Simulation summary

Calculations on the transition state of the gas-phase ligand exchange Ir(acac)(CO)2 + Zn(C2H5)2 → Ir(C2H5)(CO)2 + Zn(C2H5)(acac) (singlet path; acac: acetylacetonate) with ωB97X-D3(BJ) yield a magnitude of the imaginary frequency of 160 cm-1, a Ir-Zn distance (additional bond between the two reactants) of 2.50 Å, a Ir-Zn Mayer bond order (additional bond between the two reactants) of 0.33 and a total Hirshfeld charge on the first reactant's atoms of 0.01 e. With a collision-limit estimate on PBE0-D3(BJ), we obtain for the gas-phase reaction GaMe2(NMe2) → GaMe(NMe2) + Me (remark: not checked against measurements) a log10 of an upper bound on the high-pressure rate constant in s⁻¹ (200 °C) of -16.0, a log10 of an upper bound on the high-pressure rate constant in s⁻¹ (300 °C) of -9.9 and a log10 of an upper bound on the high-pressure rate constant in s⁻¹ (400 °C) of -5.7.